Computed values

| Formula | Case | Method | Remark | Reaction energy relative to isolated adsorbed species, without coadsorbate interactions [eV] |
|---|---|---|---|---|
| the reaction CHC* → C2* + H* on Ru(10-15) precovered with 8.9 O per nm² | 1.35 nm² cell | rev-vdW-DF2 | not checked against measurements; the layer rearranges into a higher form than its reference, and a lower one may exist; the search may have missed a lower arrangement of the layer | 0.70 |
| decomposition of adsorbed SiHCl₃ to adsorbed SiHCl₂ and adsorbed Cl on silicon-terminated NbSi₂(101̄2) with 13.7 preadsorbed silicon atoms per square nanometer | cell cross-section 1.53 nm^2 | r2SCAN+rVV10//rev-vdW-DF2 | not checked against measurements; the surface itself rearranges; the layer has a lower arrangement that the search missed | -1.20 |
| Ni–ring bond cleavage on Al-terminated NiAl(100) (Ni(cyclo[CCHCHCHCH])(NO)* → Ni(NO)* + cyclo[CCHCHCHCH]*) | - | r2SCAN+rVV10//rev-vdW-DF2 | this method puts whole depositions too far uphill; an adsorbate's ring lies on the surface, and has nearly left its metal | 0.26 |
| SiBrI₂* → SiBrI* + I* on Si-terminated HfSi(210) (b < c < a) | - | RPBE//rev-vdW-DF2 | not checked against measurements | -0.30 |